{"formula": "bixbyite-structure In2O3(111) carrying 3.4 bridging F per square nanometre after fluorination", "case": "recoil ejection of O from the surface, kick 50° from the outward normal at a random open azimuth to the O atom, which has 3 O-In bonds to the surface and lies 0.63 Å below the highest atom, 1.78 nm² cell at 0 K, one trajectory after a recoil of 7.463 eV", "xc": "r²SCAN molecular dynamics", "magnetization integrated over the atomic spheres of the O at 9.05 fs [μB]": 0.00, "magnetization integrated over the atomic spheres of the O at 17.58 fs [μB]": 0.00, "magnetization integrated over the atomic spheres of the O at 26.25 fs [μB]": 0.97, "magnetization integrated over the atomic spheres of the O at 38.73 fs [μB]": 1.17, "magnetization integrated over the atomic spheres of the O at 54.97 fs [μB]": 1.32, "magnetization integrated over the atomic spheres of the O at 84.12 fs [μB]": 1.46}